At the r²SCAN+rVV10 level, the reaction GeCl4 → GeCl3* + Cl* on buckled-dimer p(2×2) phase of the clean (100) face of silicon (1.18 nm² cell) shows a final-state (FS) bond length of the new Ge–Si bond of 2.37 Å and a final-state (FS) bond length of the new Cl–Si bond of 2.07 Å.